Within GGA-PBEsol, Ti6W3Ni2Pd (Immm, orthorhombic) is found to have a polycrystalline longitudinal sound velocity of 5.484 km s⁻¹, a transverse acoustic velocity v_T in polycrystalline form of 2.885 km s⁻¹ and an elastic Debye temperature θ_D of 393.6 K.
NiGe (P213) was studied in PET-OMAD-S (machine-learned potential), where its polycrystalline longitudinal sound velocity equals 4.589 km s⁻¹, its transverse acoustic velocity v_T in polycrystalline form equals 1.815 km s⁻¹ and its elastic Debye temperature θ_D equals 262.9 K.
Zr7TiC2N2 (Imm2, orthorhombic) was studied in GGA-PBEsol, where its polycrystalline longitudinal sound velocity equals 6.827 km s⁻¹, its transverse acoustic velocity v_T in polycrystalline form equals 3.812 km s⁻¹ and its elastic Debye temperature θ_D equals 504.4 K.
Within r²SCAN, Nb8CuAg3 (I4mm) is found to have a polycrystalline longitudinal sound velocity of 4.728 km s⁻¹, a transverse acoustic velocity v_T in polycrystalline form of 1.773 km s⁻¹ and an elastic Debye temperature θ_D of 231.2 K.
Cd3Pt6CoNi2 (C2/m, monoclinic) was studied in GGA-PBEsol, where its polycrystalline longitudinal sound velocity equals 4.380 km s⁻¹, its transverse acoustic velocity v_T in polycrystalline form equals 2.170 km s⁻¹ and its elastic Debye temperature θ_D equals 295.3 K.
Within SevenNet-l3i5 (machine-learned potential), Zr6CdGa (Pm-3, cubic) is found to have a polycrystalline longitudinal sound velocity of 4.069 km s⁻¹, a transverse acoustic velocity v_T in polycrystalline form of 1.767 km s⁻¹ and an elastic Debye temperature θ_D of 213.3 K.
Within SevenNet-0 (machine-learned potential), CaLaIr2 (Fm-3m, cubic) (remark: doubtful: the cell is unstable against strain in DFT) is found to have a polycrystalline longitudinal sound velocity of 3.313 km s⁻¹, a transverse acoustic velocity v_T in polycrystalline form of 1.273 km s⁻¹ and an elastic Debye temperature θ_D of 154.1 K.
Within PET-OMat-S (machine-learned potential), InGaAl2SbAs3 (Cm, monoclinic) is found to have a polycrystalline longitudinal sound velocity of 4.601 km s⁻¹, a transverse acoustic velocity v_T in polycrystalline form of 2.632 km s⁻¹ and an elastic Debye temperature θ_D of 291.6 K.
Within GGA-PBEsol, Ta2NbMn3Co3Ga3 (Imm2, orthorhombic) is found to have a polycrystalline longitudinal sound velocity of 5.909 km s⁻¹, a transverse acoustic velocity v_T in polycrystalline form of 3.220 km s⁻¹ and an elastic Debye temperature θ_D of 458.9 K.
Ca3GeO5 (P-43m, cubic) was studied in SevenNet-l3i5 (machine-learned potential), where its polycrystalline longitudinal sound velocity equals 6.039 km s⁻¹, its transverse acoustic velocity v_T in polycrystalline form equals 2.688 km s⁻¹ and its elastic Debye temperature θ_D equals 368.4 K.
Within SevenNet-l3i5 (machine-learned potential), Ca3InN (Pm-3m, cubic) is found to have a polycrystalline longitudinal sound velocity of 5.174 km s⁻¹, a transverse acoustic velocity v_T in polycrystalline form of 2.943 km s⁻¹ and an elastic Debye temperature θ_D of 336.5 K.
Within HSE06, Sr2YScPt4Zn2 (C222, orthorhombic) is found to have a polycrystalline longitudinal sound velocity of 3.610 km s⁻¹, a transverse acoustic velocity v_T in polycrystalline form of 1.727 km s⁻¹ and an elastic Debye temperature θ_D of 205.4 K.
Within GGA-PBEsol, W2Ni6Mg3Zn (I4mm, tetragonal) is found to have a polycrystalline longitudinal sound velocity of 5.234 km s⁻¹, a transverse acoustic velocity v_T in polycrystalline form of 2.888 km s⁻¹ and an elastic Debye temperature θ_D of 408.5 K.
Sc6Pd3Li2Ag (Immm, orthorhombic) was studied in GGA-PBEsol, where its polycrystalline longitudinal sound velocity equals 4.964 km s⁻¹, its transverse acoustic velocity v_T in polycrystalline form equals 2.520 km s⁻¹ and its elastic Debye temperature θ_D equals 320.5 K.
Within PET-OMat-S (machine-learned potential), ZrTiMn4 (F-43m, cubic) is found to have a polycrystalline longitudinal sound velocity of 5.441 km s⁻¹, a transverse acoustic velocity v_T in polycrystalline form of 2.324 km s⁻¹ and an elastic Debye temperature θ_D of 328.3 K.
Within GGA-PBEsol, Rb3KPo2 (P-4m2, tetragonal) is found to have a polycrystalline longitudinal sound velocity of 2.217 km s⁻¹, a transverse acoustic velocity v_T in polycrystalline form of 1.173 km s⁻¹ and an elastic Debye temperature θ_D of 104.7 K.